{"compound": "As1 Sc2 Se1", "space_group": "P6_3/mmc", "method": "the RPA on formation and cohesion (on r2SCAN's orbitals)", "cohesive energy in the random-phase approximation [eV atom⁻¹]": 4.94}